DFT results

- Sc2RuSn2 in C2/m: r2SCAN field gradient Vzz (Ru) 6.44 ×10²¹ V/m², field gradient's asymmetry (Ru) 0.00, quadrupole coupling size (Ru) 71.6 MHz, highest NQR line (Ru) 21.5 MHz
- TaNb2W in P4/mmm: r2SCAN field gradient Vzz (Ta) -0.37 ×10²¹ V/m², field gradient's asymmetry (Ta) 0.00, quadrupole coupling size (Ta) 28.0 MHz, highest NQR line (Ta) 6.00 MHz, field gradient Vzz (Nb) 3.20 ×10²¹ V/m², field gradient's asymmetry (Nb) 0.92
- BaYAgTe3 in C2/m: r2SCAN+rVV10 field gradient Vzz (Ag) -2.60 ×10²¹ V/m², field gradient's asymmetry (Ag) 0.94, field gradient Vzz (Ba) 4.10 ×10²¹ V/m², field gradient's asymmetry (Ba) 0.66, quadrupole coupling size (Ba) 23.4 MHz, highest NQR line (Ba) 12.5 MHz
- CuFeO in P4/nmm: r2SCAN field gradient Vzz (Cu) 0.80 ×10²¹ V/m², field gradient's asymmetry (Cu) 0.00, quadrupole coupling size (Cu) 4.28 MHz, highest NQR line (Cu) 2.14 MHz, field gradient Vzz (Fe) 3.66 ×10²¹ V/m², field gradient's asymmetry (Fe) 0.00
- Ca2RhAg in P4/mmm: r2SCAN field gradient Vzz (Ca) -0.16 ×10²¹ V/m², field gradient's asymmetry (Ca) 0.00, quadrupole coupling size (Ca) 0.158 MHz, highest NQR line (Ca) 0.034 MHz, field gradient Vzz (Rh) 4.41 ×10²¹ V/m², field gradient's asymmetry (Rh) 0.00
- Pt4GaSi3 in Pm: r2SCAN field gradient Vzz (Ga) -4.80 ×10²¹ V/m², field gradient's asymmetry (Ga) 0.71, quadrupole coupling size (Ga) 19.9 MHz, highest NQR line (Ga) 10.7 MHz
- AcSbOS2 in P4/nmm: r2SCAN+rVV10 field gradient Vzz (O) 1.39 ×10²¹ V/m², field gradient's asymmetry (O) 0.00, quadrupole coupling size (O) 0.863 MHz, highest NQR line (O) 0.259 MHz
- RaAlH5 in Pna21: r2SCAN field gradient Vzz (Ra) -6.96 ×10²¹ V/m², field gradient's asymmetry (Ra) 0.95, field gradient Vzz (Al) -1.68 ×10²¹ V/m², field gradient's asymmetry (Al) 0.27, quadrupole coupling size (Al) 5.95 MHz, highest NQR line (Al) 1.76 MHz